Simulation summary

CdMnTe2 (No. 8) (shear strain of +0.75% between the [100] and [010] directions) was studied in vdW-DF2, where its average electron effective mass equals 0.13 m_0. Within PBE+D3(BJ), WMo3S3Se5 (No. 156) (-3% (0001) biaxial strain) is found to have an average electron effective mass of 0.43 m_0. Cd3SeTe2 (No. 8) was studied in GGA-PBE, where its average electron effective mass equals 0.06 m_0. Within PBE+D3(BJ), In3TeSeS (No. 8) (+2% (100) biaxial strain) is found to have an average electron effective mass of 0.11 m_0. Within GGA-PBEsol, K3LaI6 (No. 225) (keeping the K3LaBr6 lattice) is found to have an average electron effective mass of 0.56 m_0. Within r²SCAN, AlBP2 (No. 156) (-2% (0001) biaxial strain) (remark: doubtful) is found to have an average electron effective mass of 0.39 m_0. Within GGA-PBE, BaPbSn2O6 (No. 123) is found to have an average electron effective mass of 0.20 m_0. Within LDA, Na5LiS6 (No. 38) (-2.25% biaxial strain parallel to (001), zero out-of-plane strain) is found to have an average electron effective mass of 0.33 m_0. Within GGA-PBE, LiBS2 (I-42d) is found to have an average electron effective mass of 0.43 m_0. Within PBEsol+U, SrBaHf2O6 (No. 65) (keeping the SrBaTi2O6 lattice) is found to have an average electron effective mass of 0.44 m_0. Within LDA, α-quartz SiO2 (P3221) (at 1.5 GPa) is found to have an average electron effective mass of 0.49 m_0. When SiO2 (amorphous) is measured, the electron mass is 0.5 m_e (film, tunnelling effective mass, thermally grown thin oxide, Fowler-Nordheim tunnelling). Within GGA-PBE, GeZnO2 (No. 65) is found to have an average electron effective mass of 0.36 m_0. Cd3Hg3S5Se (No. 156) was studied in mBJ, where its average electron effective mass equals 0.17 m_0. Within r²SCAN+rVV10, lead diselenite (No. 14) (-1% [010] uniaxial strain) is found to have an average electron effective mass of 1.64 m_0. Sn2SSe3 (P3m1) (-0.75% biaxial strain in the (0001) plane) was studied in mBJ, where its average electron effective mass equals 0.37 m_0. Within PBE+D3(BJ), tin tetrachloride (No. 13) (+1.6% (001) biaxial strain) is found to have an average electron effective mass of 0.80 m_0. MgHfSi2O7 (No. 5) (+3% [010] uniaxial strain) was studied in GGA-PBE, where its average electron effective mass equals 0.66 m_0. Within PBE+D3(BJ), BiSb3Se4Te2 (No. 6) (remark: doubtful: the gap is so narrow that the bands may be inverted) is found to have an average electron effective mass of 0.12 m_0. Cd2SeSO8 (No. 38) (+1.6% biaxial strain parallel to (001), zero out-of-plane strain) was studied in GGA-PBE, where its average electron effective mass equals 0.40 m_0. Within r²SCAN, Sr2TiPbO6 (No. 87) is found to have an average electron effective mass of 0.39 m_0. YBa2NbO6 (P4/mmm) was studied in GGA-PBE (remark: doubtful: the gap is so narrow that the bands may be inverted), where its average electron effective mass equals 0.49 m_0. Within PBE+D3(BJ), LiAgF2 (No. 166) (-1% [1-100] uniaxial strain) is found to have an average electron effective mass of 1.04 m_0. GeHf5N8 (No. 6) was studied in mBJ (remark: doubtful), where its average electron effective mass equals 0.48 m_0. dicesium trisulfide (No. 36) was studied in GGA-PBEsol, where its average electron effective mass equals 0.65 m_0. Within PW91, LiAgP2S6 (No. 5) (-0.5% (010) biaxial strain) is found to have an average electron effective mass of 1.70 m_0. Within GGA-PBEsol, paraelectric LiNbO3 (R-3c) (at 16 GPa) is found to have an average electron effective mass of 0.61 m_0. Within GGA-PBE, MgZnAl4O8 (No. 216) (5 GPa) is found to have an average electron effective mass of 0.36 m_0. Within RPBE, BaCaZr2O6 (No. 44) is found to have an average electron effective mass of 1.02 m_0. Hf4Sn2SiGeO16 (No. 47) (+0.5% [010] uniaxial strain) was studied in GGA-PBE, where its average electron effective mass equals 0.35 m_0. Ge9Si (No. 160) was studied in PBE+D3(BJ) (remark: doubtful), where its average electron effective mass equals 0.03 m_0. Ge3Si (No. 166) was studied in GGA-PBE (remark: doubtful: the gap is so narrow that the bands may be inverted), where its average electron effective mass equals 0.13 m_0. LuYAl2O6 (Imm2) was studied in r²SCAN, where its average electron effective mass equals 0.80 m_0.